## CuCd2GaS4 (I-42m, no. 121)
PET-MAD-S 1.6 (machine-learned potential) results
remark: without LO-TO splitting
ω_max(Γ): 327 cm⁻¹

## ordered Cd0.25Zn0.75O (Amm2, no. 38)
GGA-PBE results
remark: doubtful: the gap is so narrow that the bands may be inverted
electron effective mass: 0.06 m_0

## Cd5Zn3S8 (Cm)
GGA-PBE results
calculated minimum direct band gap: 1.224 eV

## Ag (Fm-3m)
GFN1-xTB (tight binding) results
energy difference ΔE with respect to the R-3m phase: -2.72 meV atom⁻¹

## SnSbCl (P3m1, no. 156), at a pressure of 4 GPa
rVV10 results
remark: doubtful
density of electronic states g(E) within roughly 0.2 eV on either side of the Fermi level: 0.304 states/eV per atom

## MgHfO3 (C2/m)
GGA-PBEsol results
density: 6.747 g/cm³
mean distance to the closest neighbouring atom: 1.961 Å
unit cell dimension a: 12.91 Å
b lattice parameter: 3.214 Å
cell length c: 6.168 Å
conventional unit-cell parameter β: 105.3 degrees

## TaWS3Se (P3m1)
rev-vdW-DF2 results
volume per atom: 19 Å³/atom

## CoIr2NiSi4 (Pm, no. 6)
GGA-PBE results
volume per atom: 13 Å³/atom

## Y2CdSe4 (P3m1), at 0.5 GPa
GGA-PBE results
calculated energy gap: 0.5 eV

## CaAl2ZrO6 (P4/mmm)
GGA-PBE results
volume per atom: 10 Å³/atom

## siegenite (CoNi2S4), -1.2% biaxial strain parallel to (001)
PET-OMAD-S (machine-learned potential) results
volume per atom: 14 Å³/atom

## ordered ZnSe0.5S0.5 (P-4m2, no. 115)
MACE-MPA-0 (machine-learned potential) results
volume per atom: 22 Å³/atom